{"compound": "(101) surface of α-cristobalite SiO₂ with a single-silanol density of 4.9 nm⁻²", "system": "etch step (*CH2)(*O)2SiF + HF(g) + HF(g) → (*CH2)(*O)SiF2 + *OH + HF(g) (HF breaking the Si-O back bond, with a second HF as the proton's relay; CH2 in place of one of the site's O neighbours), 1.63 nm² surface cell", "method": "HSE06-D3(BJ)//r2SCAN+rVV10", "remark": "not checked against measurements", "co-adsorption energy of the two reactant molecules (negative if bound) [eV]": -1.27, "relative energy of the separated products (separated reactants = 0) [eV]": 0.23, "ΔE_rxn (separated reactants → separated products, best site found) [eV]": -0.30, "reaction energy before product desorption (relative to isolated reactants) [eV]": -0.28}
{"compound": "β-Si₃N₄(0001) surface with 6.0 OH groups and 6.0 NH groups per nm²", "system": "etch step (*N)SiF3 + HF(g) + NH3(g) → *NH + NH3(g) + SiF4(g) (HF breaking the last Si-N back bond, with NH3 as the proton's relay; once the site has reacted with 2 HF), 1.50 nm² surface cell", "method": "RPBE//r2SCAN+rVV10", "remark": "not checked against measurements; a lower adsorbed state, with the proton already passed, may exist; a proton is already shared or passed in the adsorbed state; the surface is metastable, as it has a lower form", "co-adsorption energy of the two reactant molecules (negative if bound) [eV]": -0.78}
{"compound": "Si(111):H with one H per top Si", "system": "etch step (*Si)3SiH + HF(g) + H2O(g) → (*Si)3SiF + H2(g) + H2O(g) (HF replacing H, with H2O as the proton's relay), 1.15 nm² surface cell", "method": "r2SCAN+rVV10", "remark": "not checked against measurements", "co-adsorption energy of both molecules before reaction (negative if bound) [eV]": -0.68, "ΔE_r from isolated reactants to desorbed products [eV]": -1.02, "ΔE from separated reactants to adsorbed products, prior to desorption [eV]": -1.27, "energy to desorb both gaseous products [eV]": 0.25}